{"compound": "grain-boundary S in fcc Cu, S11 (113)[1-10] symmetric tilt boundary", "system": "on a Cu site at a distance of 2.2 Å from the grain boundary plane, 1 solute atom per 0.85 nm² of boundary", "method": "r2SCAN", "remark": "this method missed its lab check", "energy change on moving the solute from a substitutional site in bulk Cu to the segregation site [eV]": -0.09}
{"compound": "phosphorus at the coincidence-lattice interface of copper (111) with the nitrogen-terminated (111) face of TiN", "system": "interfacial solute density of one atom per 0.66 nm², 4:3 surface cells in coincidence at 30°, TiN side strained by -2.4% and -2.4%", "method": "RPBE", "remark": "not checked against measurements; an idealized interface, with no sites tried inside the TiN", "E_seg at the most favorable segregation site, relative to a substitutional site in bulk Cu (negative if bound) [eV]": -0.23}
{"compound": "Bi at the Cu(111)/TaN(0001) coincidence interface with N-terminated WC-type TaN", "system": "interfacial solute density of one atom per 0.66 nm², 4:3 surface cells in coincidence at 30°, TaN side strained by -0.6% and -0.6%", "method": "RPBE", "remark": "not checked against measurements; an idealized interface, with no sites tried inside the TaN", "E_seg at the most favorable segregation site, relative to a substitutional site in bulk Cu (negative if bound) [eV]": -0.01}
{"compound": "Cu(111)/Si-terminated 3C-SiC(111) coincidence interface containing Zr", "system": "interfacial solute density of one atom per 0.72 nm², 13:9 surface cells in coincidence at 13.9°, SiC side strained by -1.4% and -1.4%", "method": "PBEsol", "remark": "not checked against measurements; an idealized interface, with no sites tried inside the SiC", "E_seg at the most favorable segregation site, relative to a substitutional site in bulk Cu (negative if bound) [eV]": -1.01}
{"compound": "interfacial In in the Cu(111)/bcc-Ta(110) coincidence-lattice supercell", "system": "areal solute density 1/0.78 nm⁻², commensurate 14:10 surface cells, θ = 10.2°, ε(Ta) = 3.1%, -2.7%", "method": "PBEsol", "remark": "not checked against measurements; an idealized interface, with no sites tried inside the Ta", "E_seg at the most favorable segregation site, relative to a substitutional site in bulk Cu (negative if bound) [eV]": -0.28}
{"compound": "Mg at the coincidence interface of Cu(111) with β-Si3N4(0001)", "system": "most stable interstitial site, one solute atom per 0.50 nm², matched at 9:1 surface cells, rotated by 0°, Si3N4 strained by -0.3% and -0.3%", "method": "r2SCAN", "remark": "not checked against measurements; an idealized interface, with no sites tried inside the Si3N4", "energy change on moving the solute from a substitutional site in bulk Cu to the segregation site [eV]": -0.50}
{"compound": "S solute atom at a CSL interface of Cu(111) and Ti(0001)", "system": "areal solute density 1/0.66 nm⁻², commensurate 4:3 surface cells, θ = 30°, ε(Ti) = -0.6%, -0.6%", "method": "RPBE", "remark": "not checked against measurements; an idealized interface, with no sites tried inside the Ti", "E_seg at the most favorable segregation site, relative to a substitutional site in bulk Cu (negative if bound) [eV]": -1.26}
{"compound": "manganese at the commensurate interface between Cu(111) and the Ta-terminated (0001) surface of trigonal Ta₂N", "system": "substituting at the Cu site of greatest compression, areal density one solute per 0.72 nm², 13:9 cell matching, rotation angle 13.9°, Ta₂N in-plane strains of -1.2% and -1.2%", "method": "r2SCAN", "remark": "not checked against measurements; an idealized interface, with no sites tried inside the Ta2N", "energy change on moving the solute from a substitutional site in bulk Cu to the segregation site [eV]": 0.31}